DFT results

TiAuB (Cmcm, no. 63) by PET-OMAD-S (machine-learned potential) -> E_f -0.74 eV/atom
Mg₃Al₂Se₆ (R3, no. 146) by BLYP -> E_f -1.31 eV/atom
TiSnTaSe6 (P3m1) by DFT-LDA (remark: doubtful: it includes the strain energy of another functional's geometry) -> E_f -0.70 eV/atom
Au₂Sn (I4/mcm, no. 140) by WC (remark: doubtful: it includes the strain energy of another functional's geometry) -> E_f -0.02 eV/atom
Hg₄SSeTe₂ (P3m1, no. 156) by GGA-PBEsol -> E_f -0.14 eV/atom
Li₂SnS₃ (Imm2, no. 44) by GGA-PBEsol -> E_f -0.91 eV/atom
HfWGe₂Si₂ (P4mm, no. 99) by GGA-PBEsol -> E_f -0.33 eV/atom
Zr5Zn (P4/mmm) by DFT-LDA -> E_f -0.09 eV/atom
BGa₂As₂Sb (P3m1, no. 156) by PET-OMat-S (machine-learned potential) -> E_f -0.05 eV/atom
Pb₂SrHf₂O₇ (I4/mmm, no. 139) by WC -> E_f -2.74 eV/atom
BaMgHfSe4 (P4/nbm) by r²SCAN -> E_f -1.69 eV/atom
Mg₂CuAl (Amm2, no. 38) by PET-OMAD-S (machine-learned potential) -> E_f -0.04 eV/atom